First-principles data

[DFT-PBEsol] Dy2TaNbO8 (P2) (remark: doubtful: the cells may be in different spin or electronic states, so their differences needn't come from the stated change): energy of formation = -3.2 eV/atom
[TPSS] α-Na2MgPb (10-10), film thickness 13.4 Å: work function = 3.2 eV
[DFT (LDA)] beta-cobalt: net moment = 1.6 μB/atom; vs experiment: saturation moment per atom 1.7 μB (fcc, bulk phase value)
[DFT-PBEsol] Ga3AlAs4 (P3m1), (11-20) surface, 4.0 Å film: calculated band gap = 1.8 eV; vs experiment: Ga0.75Al0.25As (alloy, F-43m): band gap 1.81 eV (film, 300 K, direct, reflectivity)
[DFT-HSE06] ferroelectric lithium niobate (11-20) (R3c), film thickness 7.7 Å: calculated smallest direct gap = 4.013 eV; vs experiment: bulk LiNbO3 (R3c): smallest direct gap 4.3 eV (single crystal, 298 K, direct transition)
[DFT-PBEsol] stage-1 LiC6 (10-10), film thickness 11.2 Å: surface energy = 4.1 J/m2
[DFT-PBE] Hf2SnSiO8 (Pmm2): mean electron mass = 0.95 m_e
[DFT-PBEsol] cubic gallium arsenide (110), film thickness 6.0 Å: surface energy = 0.7 J/m2; vs experiment: surface energy 0.86 J/m² (zinc-blende, (110) face)
[PBEsol+SOC] In (indium) (P6_3/mmc), (0001) face, film thickness 8.1 Å: density of states within about 0.2 eV of the Fermi level = 0.506 states/eV per atom
[DFT-HSE06] ordered Sc0.5Al0.5N (P3m1): calculated smallest direct gap = 4.647 eV
[DFT-PBE] Ta3CN2 (010) (Ama2), film thickness 4.5 Å: surface energy = 3.4 J/m2
[DFT (LDA)] GeBiSbTe4 (R3m), two-dimensional crystal, 2 monolayers: cleavage energy = 0.3 J/m2
[DFT-PBE] rhombohedral antimony (11-20) (R-3m), film thickness 6.6 Å: surface energy = 0.4 J/m2
[MACE-MPA-0 (machine-learned potential)] ordered Sn0.5Ge0.5O2 (010) (P2_1/c), film thickness 4.7 Å: surface energy = 0.9 J/m2
[DFT-PBE] LiPd (P-6m2), neutral Pd vacancy, 36-atom cell: density of states within about 0.4 eV of the Fermi level = 0.323 states/eV per atom
[PET-OMAD-S (machine-learned potential)] TaWN2 (11-20) (P3m1), film thickness 9.1 Å: surface energy = 1.4 J/m2